Calculations on Pt_i in MgZn7Se8 (#216) (ordered alloy) with DD-RSH-CAM (remark: a lower state may be missing; this method missed its lab check) yield a most positive thermodynamically stable charge state of 2 e and a minimum stable charge state of 0.00 e.

Calculations on Si_Al in InAlP2 (#115) with DD-RSH-CAM (remark: a further charge may be stable; this method missed its lab check) yield a most positive thermodynamically stable charge state of 1 e and a minimum stable charge state of 0.00 e.